At the r2SCAN level, the Gd-Ti-Ir compound GdTi$_{2}$Ir$_{2}$ (No. 139) shows a formation enthalpy of -0.88 eV/atom.

According to LDA, strontium lead tin oxide (Sr$_{3}$Pb$_{3}$Sn$_{2}$O$_{2}$) (No. 166) (SL with (m, n) = (1, 1)) (remark: doubtful: it includes the strain energy of another functional's geometry) has a formation enthalpy of -1.08 eV/atom.

At the SevenNet-l3i5 (machine-learned potential) level, CoGe$_{2}$ (cobalt digermanide) (No. 140) shows a formation enthalpy of -0.17 eV/atom.

At the HSE06 level, Ti4IrCu (P4/mmm) (remark: doubtful: it includes the strain energy of another functional's geometry) shows a formation enthalpy of -0.46 eV/atom.